First-principles data

Calculations on hexagonal In5ScS9 (P63cm) (carriers: electrons) with HSE06 yield a minimum direct CB1–CB2 splitting near the CBM (HSE06, up to 5 eV) of 0.00 eV and a limited density-of-states mass md for electrons with the HSE06 hybrid functional of 1.57 m₀.
Calculations on orthorhombic CdSmCsTe3 (Cmcm) with HSE06 (remark: without spin-orbit coupling) yield a minimum direct CB1–CB2 splitting near the CBM (HSE06, up to 5 eV) of 0.16 eV.
With HSE06, we obtain for GaAl2Si2As3 (R3m) a minimum direct CB1–CB2 splitting near the CBM (HSE06, up to 5 eV) of 0.27 eV and a limited density-of-states mass md for electrons with the HSE06 hybrid functional of 1.49 m₀.
With HSE06, we obtain for NaYZn2Te4 (P-3m1) a minimum direct CB1–CB2 splitting near the CBM (HSE06, up to 5 eV) of 0.85 eV and a limited density-of-states mass md for electrons with the HSE06 hybrid functional of 1.08 m₀.